Crystal & Space group & Method & Result \\
\hline
CuAuAl$_2$Se$_4$ (copper gold aluminum selenide) & I-4, no. 82 & HSE06 & crystallographic density D$_x$ 5.686 g cm⁻³; average distance from each atom to its closest neighbor 2.432 Å; lattice parameter a 5.753 Å; lattice constant c 11.12 Å; mean Cu–neighbor distance (4 nearest neighbors) 2.460 Å; mean Au–neighbor distance (4 nearest neighbors) 2.604 Å \\
ordered Zn$_{0.5}$Cd$_{0.5}$S & Pm, no. 6 & HSE06 & crystallographic density D$_x$ 4.446 g cm⁻³; average distance from each atom to its closest neighbor 2.403 Å; lattice parameter a 6.959 Å; b 3.976 Å; lattice constant c 13.28 Å; β (conventional cell) 100.4 deg \\